Computed values

At the r2SCAN level, Ta3C2Sb2 (R-3m) shows a density of 10.93 g cm⁻³, a formation energy ΔE$_{cp}$ relative to the most competing phases of 90 meV per atom, a crystal binding energy relative to isolated atoms of 6.69 eV per atom and a total DOS at the Fermi energy of 0.37 per eV per atom.

At the r²SCAN+rVV10 level, BiF$_6$O$_2$V (No. 38) shows a density of 5.25 g cm⁻³, a formation energy ΔE$_{cp}$ relative to the most competing phases of 241 meV per atom and a crystal binding energy relative to isolated atoms of 4.09 eV per atom.

According to r²SCAN+rVV10, GaSb$_5$ (No. 8) (without spin polarization) has a density of 6.30 g cm⁻³, a crystal binding energy relative to isolated atoms of 2.86 eV per atom and a total DOS at the Fermi energy of 0.053 per eV per atom.

At the r2SCAN level, ThPtSi (F-43m) (no spin) shows a density of 10.62 g cm⁻³ and a crystal binding energy relative to isolated atoms of 6.41 eV per atom.

According to r2SCAN, Ag$_2$O$_2$S (No. 198) has a density of 6.06 g cm⁻³, a formation energy ΔE$_{cp}$ relative to the most competing phases of 29 meV per atom and a crystal binding energy relative to isolated atoms of 3.57 eV per atom.

According to r2SCAN, O$_6$RuTiZn (No. 65) has a density of 5.43 g cm⁻³ and a crystal binding energy relative to isolated atoms of 5.10 eV per atom.

According to r²SCAN+rVV10, Cs$_2$O$_7$Sc$_4$ (No. 12) has a density of 4.58 g cm⁻³, a formation energy ΔE$_{cp}$ relative to the most competing phases of 11 meV per atom and a crystal binding energy relative to isolated atoms of 6.28 eV per atom.

According to r2SCAN, NiPd$_3$ (No. 129) has a density of 11.28 g cm⁻³, a crystal binding energy relative to isolated atoms of 4.23 eV per atom and a total DOS at the Fermi energy of 1.052 per eV per atom.